Calculated properties

| formula | symmetry | theory | shear modulus G [GPa] | Young's modulus [GPa] |
|---|---|---|---|---|
| hexagonal MoTa6N7 | P-62m | r2SCAN | 179 | 455 |